r²SCAN run on tetragonal Mg2GeO4 (I-42d) finished: electron effective mass = 0.37 electron masses